Simulation summary

formula; space group; case; theory; substitution energy [eV]
Hf2ZrNi; P4/mmm; Au substituting for Ni, 1 in 8; PET-OMat-S (machine-learned potential); 0.00
Rh₂PtCuAl₈; C222; palladium atom occupying a copper lattice site, 1 out of 4; r2SCAN+rVV10; -1.10
silicon ditelluride (SiTe₂); C2/c; indium atom occupying a silicon lattice site, 1 out of 12; r2SCAN+D3(BJ); -0.09
SiO2; C2/c; Re substituting for Si (site 1 of 2), 1 in 18; DFT-PBEsol; 7.81